DFT results

Within r²SCAN, V3Mo3RhGa [R3] (1 + 1 superlattice) (remark: doubtful) is found to have an average nearest-neighbor distance of 2.479 Å. tetragonal LaAuCuSn2 [P4/nmm] was studied in PBEsol, where its average nearest-neighbor distance equals 2.755 Å, its unit-cell parameter a equals 4.567 Å, its cell length c equals 10.61 Å and its average bond length from Sn to its 4 closest atoms equals 2.652 Å. WO3 [P63] was studied in HSE06 (remark: doubtful: two programs disagree under PBEsol), where its average nearest-neighbor distance equals 1.798 Å and its average bond length from W to its 3 closest atoms equals 1.798 Å.